According to r2SCAN, oxygen dissolved at low concentration in V3MoC3 (#217) has a solution energy of O on the C site of -2.30 eV, an E_sol(O_C) at the solubility limit of 1.54 eV and a relaxation volume of O on the C site of -0.2 Å^3.
At the r2SCAN level, oxygen dissolved at low concentration in TaW4C5 (#194) shows a solution energy of O on the C site of -1.78 eV, an E_sol(O_C) at the solubility limit of 2.13 eV and a relaxation volume of O on the C site of 0.2 Å^3.
According to r2SCAN, oxygen dissolved at low concentration in Tc3C2 (#166) has a solution energy of O on the C site of -1.42 eV, an E_sol(O_C) at the solubility limit of 1.01 eV and a relaxation volume of O on the C site of 0.8 Å^3.
At the r2SCAN level, oxygen dissolved at low concentration in TaWC2 (#194) shows a solution energy of O on the C site of -2.50 eV, an E_sol(O_C) at the solubility limit of 1.42 eV and a relaxation volume of O on the C site of 4.1 Å^3.
According to r2SCAN, oxygen dissolved at low concentration in ScHf3C4 (#10) has a solution energy of O on the C site of -5.78 eV, an E_sol(O_C) at the solubility limit of 0.71 eV and a relaxation volume of O on the C site of -4.0 Å^3.
According to r2SCAN, oxygen dissolved at low concentration in Sc3ZrC2 (#166) has a solution energy of O on the C site of -6.94 eV, an E_sol(O_C) at the solubility limit of -0.10 eV and a relaxation volume of O on the C site of -5.8 Å^3.
According to r2SCAN, oxygen dissolved at low concentration in Re3C2 (#194) has a solution energy of O on the C site of 0.40 eV, an E_sol(O_C) at the solubility limit of 2.80 eV and a relaxation volume of O on the C site of 2.5 Å^3.
According to r2SCAN, oxygen dissolved at low concentration in tongbaite (Cr3C2) has a solution energy of O on the C site of -1.93 eV, an E_sol(O_C) at the solubility limit of 2.13 eV and a relaxation volume of O on the C site of 4.1 Å^3.
At the r2SCAN level, a dilute O solute in Sc9Ti2Ta2C11 (P-1) shows a solution energy of O on the C site of -7.88 eV, an E_sol(O_C) at the solubility limit of -1.07 eV and a relaxation volume of O on the C site of -7.3 Å^3.
According to r2SCAN, oxygen dissolved at low concentration in WTc3C2 (#194) has a solution energy of O on the C site of -2.36 eV, an E_sol(O_C) at the solubility limit of 0.75 eV and a relaxation volume of O on the C site of -0.3 Å^3.
According to r2SCAN, oxygen dissolved at low concentration in VMoC (#29) has a solution energy of O on the C site of -2.02 eV, an E_sol(O_C) at the solubility limit of 1.82 eV and a relaxation volume of O on the C site of -0.5 Å^3.
At the r2SCAN level, oxygen dissolved at low concentration in Sc3Ti13C8 (#166) shows a solution energy of O on the C site of -6.63 eV, an E_sol(O_C) at the solubility limit of -0.08 eV and a relaxation volume of O on the C site of -3.1 Å^3.